DFT results

r²SCAN+rVV10 gives tetragonal Nd2Ti2O5Se2 [#139] a shear modulus of 57 GPa and a Young's modulus E of 147 GPa.
r²SCAN gives monoclinic Au2CdIn [#6] a shear modulus of 15 GPa and a Young's modulus E of 42 GPa.
r²SCAN+rVV10 gives orthorhombic Ti2Ni3Ir3 [#47] a shear modulus of 141 GPa and a Young's modulus E of 358 GPa.
r²SCAN predicts that tetragonal LaThPd6 [#123] has a shear modulus of 55 GPa and a Young's modulus E of 145 GPa.
r²SCAN gives orthorhombic LiCa2Ge3 [#58] a shear modulus of 36 GPa and a Young's modulus E of 87 GPa.
r²SCAN+rVV10 predicts that rhombohedral CdGaSbS [#160] has a shear modulus of 26 GPa and a Young's modulus E of 68 GPa.
r²SCAN+rVV10 predicts that orthorhombic HgZn2S3 [#44] has a shear modulus of 27 GPa and a Young's modulus E of 71 GPa.
r²SCAN predicts that monoclinic TaSb3O8 [#7] has a shear modulus of 70 GPa and a Young's modulus E of 167 GPa.